Simulation summary

Ga₃Cu₂Hf₂ (Cmcm) by r2SCAN → electrons per atom (filled shells, Ga 4p) 2.6, band centre from the Fermi level (filled shells, Ga 4p) -3.14 eV
ZnAgRu (P4/nmm) by r2SCAN → electrons per atom (filled shells, Ru 4d) 7.4, band centre from the Fermi level (filled shells, Ru 4d) -2.88 eV, electrons per atom (filled shells, Ag 4d) 9.9, band centre from the Fermi level (filled shells, Ag 4d) -5.05 eV, electrons per atom (filled shells, Zn 3d) 10, band centre from the Fermi level (filled shells, Zn 3d) -7.43 eV